With r2SCAN+rVV10, we obtain for OH/Cu(111), clean surface (non-dissociative adsorption, θ = 1.14 nm⁻²) a shortest bond from adsorbate O to surface Cu of 2.00 Å and a largest change in O-H bond length on adsorption of -0.011 Å.